Simulation summary

With DFT (PBE), we obtain for InGaNAs in P3m1, trigonal (+2.4% strain applied along the [1-100] axis) (remark: doubtful: it includes the strain energy of another functional's geometry) an energy difference ΔE with respect to the unstrained lattice of -2.510 meV per atom.

With PET-OMat-S (machine-learned potential), we obtain for MnZn in Pm-3m, cubic (+2% biaxial strain in (110), no Poisson relaxation) an energy difference ΔE with respect to the unstrained lattice of 6.724 meV per atom and an avg. in-plane stress (+ = tension) of 3.692 GPa.

With DFT (PBEsol), we obtain for CdHg3Te4 in P-4m2, tetragonal (applied [100]–[001] shear of +3%) an energy difference ΔE with respect to the unstrained lattice of 1.690 meV per atom and a shear stress component of 0.566 GPa.

Calculations on Cd3Zn3S5Se in Cm (+1% biaxial strain in the (001) plane, other dimensions held) with Stillinger-Weber (force field) yield an energy difference ΔE with respect to the unstrained lattice of 2.363 meV per atom and an avg. in-plane stress (+ = tension) of 1.644 GPa.

Calculations on MgZn3O4 in P3m1, trigonal ((0001)-plane biaxial strain: +1%) with rigid-ion Morse (force field) yield an energy difference ΔE with respect to the unstrained lattice of 1.157 meV per atom and an avg. in-plane stress (+ = tension) of 1.541 GPa.

With MACE-MPA-0 (machine-learned potential), we obtain for Mg3CdZn2Se6 in P3m1, trigonal (applied [1-100]–[0001] shear of +3.38%) an energy difference ΔE with respect to the unstrained lattice of 1.414 meV per atom and a shear stress component of 0.501 GPa.

With DFT-LDA, we obtain for Ga2AlN3 in Immm, orthorhombic (uniaxial ε_[100] = -3%, ε_⊥ = 0) an energy difference ΔE with respect to the unstrained lattice of 14.51 meV per atom and a uniaxial stress σ (positive in tension) of -18.04 GPa.

With DFT-LDA, we obtain for MgZnO2 in R3m, rhombohedral ((0001)-plane biaxial strain: -1.2%) an energy difference ΔE with respect to the unstrained lattice of 2.762 meV per atom and an avg. in-plane stress (+ = tension) of -3.243 GPa.